Simulation summary

PET-OMAD-S+D3(BJ) (machine-learned potential) run on hexagonal AgBa2Bi2Li (P-6m2) (remark: without LO-TO splitting) finished: maximum zone-center phonon frequency (no LO-TO splitting) = 345 cm-1
r2SCAN run on orthorhombic Al3PtZr2 (Cmmm) finished: lowest zone-center optical phonon frequency (negative if imaginary) = 92.49 cm-1
LDA run on PtTa2S3Se3 (P3m1) finished: V/N = 19.4 Å³/atom
PET-OMat-S (machine-learned potential) run on monoclinic AlCaPt3Zn (P2/m) finished: bulk modulus B = 123 GPa